Simulation summary

AlPd₅ (Pnma, #62)
functional: DFT-PBEsol
energy below which phonons contribute half of the electrical resistivity at 77 K: 14 meV

CGaNb₃ (Cmcm, #63)
functional: DFT (r2SCAN)
energy below which phonons contribute half of the electrical resistivity at 77 K: 18 meV

B₁₂Hf (Fm3̄m, #225)
functional: DFT (r2SCAN)
energy below which phonons contribute half of the electrical resistivity at 77 K: 5.8 meV

Ge₂Sc (I4₁/amd, #141)
functional: DFT (r2SCAN)
energy below which phonons contribute half of the electrical resistivity at 77 K: 15 meV

1T-PtTe₂
functional: DFT (r2SCAN)
energy below which phonons contribute half of the electrical resistivity at 77 K: 12 meV

Heusler AlCu₂Zr (Fm3̄m, #225)
functional: DFT (r2SCAN)
energy below which phonons contribute half of the electrical resistivity at 77 K: 8.1 meV

InLa₂Ni₂ (P4/mbm, #127)
functional: DFT (r2SCAN)
energy below which phonons contribute half of the electrical resistivity at 77 K: 7.8 meV

Al₅NbRu₆ (Immm, #71)
functional: DFT (r2SCAN)
energy below which phonons contribute half of the electrical resistivity at 77 K: 19 meV

CoErSi₂ (Cmcm, #63)
functional: DFT (r2SCAN)
energy below which phonons contribute half of the electrical resistivity at 77 K: 13 meV

dhcp Au
functional: PBEsol+SOC
energy below which phonons contribute half of the electrical resistivity at 77 K: 8.6 meV

AlSi₃Sr₂ (Imm2, #44)
functional: DFT (r2SCAN)
energy below which phonons contribute half of the electrical resistivity at 77 K: 15 meV

Ga₃LaMg₄ (P4/mmm, #123)
functional: DFT (r2SCAN)
energy below which phonons contribute half of the electrical resistivity at 77 K: 12 meV